Computed values

Q: What does SevenNet-l3i5 (machine-learned potential) give for Mn₂IrRh₂PtAl₂ (#115) (P-4m2 atomic arrangement with 67% mixed pairs)?
A: The ΔE relative to the P-4m2 ordered structure (100% unlike pairs) is 6.695 meV/atom.

Task: estimate the AM05 result for Ti2Ru2CoCuAl2 (P-4m2) (P-4m2 order with 33% unlike pairs) (remark: doubtful: it includes the strain energy of another functional's geometry).
Answer: ΔE relative to the P-4m2 ordered structure (100% unlike pairs) -31.39 meV/atom

Q: What does DFT (LDA) give for Ti₂Rh₂Co₂ZnAl (#42) (remark: doubtful: it includes the strain energy of another functional's geometry)?
A: The ΔE relative to the P-4m2 ordered structure (100% unlike pairs) is 55.02 meV/atom.

Q: What does vdW-DF2 give for MnFeIr₂Co₂In₂ (#115) (P-4m2 atomic arrangement with 33% mixed pairs) (remark: doubtful: it includes the strain energy of another functional's geometry)?
A: The ΔE relative to the P-4m2 ordered structure (100% unlike pairs) is -22.44 meV/atom.